DFT results

Hf4Pd7Ga6 (Im-3m, No. 229) / DFT (r2SCAN) / unscreened intraband plasma energy 2.56 eV / position of the lowest plasmon resonance 14.50 eV / localised surface plasmon Q factor (−ε_1/ε_2) for 633 nm light 0.00 / solar absorptance of an opaque sample 44 % / daylight transmission at 10 nm thickness 30 % / average interband ε₂ between 800 and 2500 nm 46
MnAu2 (I4/mmm, No. 139) / DFT (r2SCAN) / unscreened intraband plasma energy 6.93 eV / lowest of the three principal unscreened plasma energies 6.84 eV / localised surface plasmon Q factor (−ε_1/ε_2) for 633 nm light 0.18 / solar absorptance of an opaque sample 37 % / daylight transmission at 10 nm thickness 38 % / hyperbolic spectral bandwidth Δ(ħω) 0.00 eV
MoPd12Zn3 (P4/mmm, No. 123) / DFT (r2SCAN) / unscreened intraband plasma energy 3.43 eV / lowest of the three principal unscreened plasma energies 2.13 eV / localised surface plasmon Q factor (−ε_1/ε_2) for 633 nm light 0.54 / solar absorptance of an opaque sample 32 % / daylight transmission at 10 nm thickness 20 % / hyperbolic spectral bandwidth Δ(ħω) 0.00 eV
HfGa2Al6 (C2/m, No. 12) / DFT (r2SCAN) / unscreened intraband plasma energy 5.78 eV / lowest of the three principal unscreened plasma energies 4.85 eV / position of the lowest plasmon resonance 15.70 eV / localised surface plasmon Q factor (−ε_1/ε_2) for 633 nm light 0.32 / solar absorptance of an opaque sample 26 % / daylight transmission at 10 nm thickness 8 %
ZrTiSbAs (P-3m1, No. 164) / DFT (r2SCAN) / unscreened intraband plasma energy 2.31 eV / lowest of the three principal unscreened plasma energies 1.93 eV / position of the lowest plasmon resonance 17.94 eV / solar absorptance of an opaque sample 47 % / daylight transmission at 10 nm thickness 27 % / hyperbolic spectral bandwidth Δ(ħω) 0.00 eV
CuNiRhS4 (Imma) / DFT (r2SCAN) / unscreened intraband plasma energy 1.04 eV / lowest of the three principal unscreened plasma energies 0.89 eV / position of the lowest plasmon resonance 21.62 eV / solar absorptance of an opaque sample 56 % / daylight transmission at 10 nm thickness 32 % / hyperbolic spectral bandwidth Δ(ħω) 0.00 eV
TaIr2Zn (I4/mmm, No. 139) / DFT (r2SCAN) / unscreened intraband plasma energy 5.63 eV / lowest of the three principal unscreened plasma energies 2.99 eV / position of the lowest plasmon resonance 18.12 eV / solar absorptance of an opaque sample 44 % / daylight transmission at 10 nm thickness 20 % / hyperbolic spectral bandwidth Δ(ħω) 1.04 eV
Ta2Fe3Rh (P63/mmc, No. 194) / DFT (r2SCAN) / unscreened intraband plasma energy 2.41 eV / lowest of the three principal unscreened plasma energies 1.95 eV / position of the lowest plasmon resonance 9.42 eV / localised surface plasmon Q factor (−ε_1/ε_2) for 633 nm light 0.09 / solar absorptance of an opaque sample 36 % / daylight transmission at 10 nm thickness 16 %
Sr2Au2Sb (Immm) / r²SCAN+rVV10 / unscreened intraband plasma energy 4.45 eV / lowest of the three principal unscreened plasma energies 3.03 eV / position of the lowest plasmon resonance 9.40 eV / solar absorptance of an opaque sample 50 % / daylight transmission at 10 nm thickness 25 % / hyperbolic spectral bandwidth Δ(ħω) 0.00 eV
NiZnSb (F-43m, No. 216) / DFT (r2SCAN) / unscreened intraband plasma energy 6.77 eV / position of the lowest plasmon resonance 15.92 eV / solar absorptance of an opaque sample 39 % / daylight transmission at 10 nm thickness 30 % / average interband ε₂ between 800 and 2500 nm 6.2
Ba2Pd6GeBi (C2/m) / DFT (r2SCAN) / unscreened intraband plasma energy 2.73 eV / lowest of the three principal unscreened plasma energies 2.09 eV / position of the lowest plasmon resonance 9.09 eV / solar absorptance of an opaque sample 48 % / daylight transmission at 10 nm thickness 28 % / hyperbolic spectral bandwidth Δ(ħω) 0.00 eV
Sr2NiGe2 (C2/m, No. 12) / DFT (r2SCAN) / unscreened intraband plasma energy 3.14 eV / lowest of the three principal unscreened plasma energies 1.82 eV / position of the lowest plasmon resonance 12.58 eV / solar absorptance of an opaque sample 53 % / daylight transmission at 10 nm thickness 39 % / hyperbolic spectral bandwidth Δ(ħω) 0.00 eV